Computed values

Within PBEsol, a Ge-for-Sn substitution (GeSn) in Cu2Sn in P4/nmm (1 in 8) is found to have an energy of substitution of 0.30 eV.
The (110) facet of SnSeTe in C2/m (7.6 Å film) was studied in LDA, where its DOS within ~0.2 eV of EF equals 0.478 states/eV per atom.
A (010) film of Mn3Fe2Co (about 8 Å thick (on the ordered crystal's own axes), with Cr for the outermost Mn) was studied in PBEsol (remark: doubtful), where its DOS within ~0.2 eV of EF equals 1.253 states/eV per atom.
Within r2SCAN, NaLiBe2P2 in P-3m1 is found to have a single-crystal elastic constant C13 of 11.41 GPa, a single-crystal elastic constant C33 of 61.40 GPa, a single-crystal elastic constant C44 of 24.10 GPa, a Poisson's ratio (Hill) of 0.188, a polycrystalline longitudinal sound velocity of 7.678 km/s and a shear sound speed (polycrystalline) of 4.758 km/s.